DFT results

| formula | system | functional | remark | shortest bond length Al-O [Å] | longest bond length Al-O [Å] | bond length Al-S (to the adsorbate) [Å] |
|---|---|---|---|---|---|---|
| clean α-Al<sub>2</sub>O<sub>3</sub>(0001) surface | surface Al atom (bonded to 3 O, and to S of the adsorbate; 0.3 Å above the adsorbate-free surface's top heavy atom) beside intact adsorbed H2S, adsorbed at a surface density of 0.73 × 10¹⁴ per cm² | r2SCAN+rVV10 | at best metastable, as a reacted form is lower | 1.71 | 1.72 | 2.43 |